Relaxed structures from a DFT study of the gas-phase protolysis MoCl2I3 + HI → MoClI4 + HCl

They can include metastable forms and fragments. Learned potentials proposed many of the starting structures.

A free molecule (2 Cl, 3 I and 1 Mo atoms, doublet), relaxed in ωB97X-D3(BJ):
6
pbc="F F F"
Mo -0.029 -0.066 -0.144
Cl -2.026 0.947 -0.504
Cl 0.268 -1.285 -1.917
I -1.277 -1.352 1.723
I 0.967 2.306 -0.421
I 2.097 -0.549 1.262

A free molecule (1 Cl, 4 I and 1 Mo atoms, doublet), relaxed in ωB97X-D3(BJ):
6
pbc="F F F"
Mo 0.156 0.049 0.005
Cl 2.228 0.694 0.055
I -1.055 1.13 2.027
I -0.025 -2.145 1.377
I -1.175 1.771 -1.406
I -0.13 -1.499 -2.057
